Task: estimate the r2SCAN+rVV10 result for Mn2Zn3Sb4 (space group Pm, No. 6).
Answer: atomic volume 22.6 Å³/atom

Q: What does GGA-PBEsol give for ZrMoGa3 (space group C2, No. 5)?
A: The ρ is 8.25 g/cm³ and the total DOS at the Fermi energy is 0.49 per eV per atom.